Simulation summary

- Si at the fcc Al Σ19(331)[1-10] symmetric tilt grain boundary, solute on the Al site 3.9 Å away from the interface plane, boundary area of 0.87 nm² per solute atom: r2SCAN (remark: this method missed its lab check) segregation energy from a substitutional site in bulk Al (negative if bound) -0.08 eV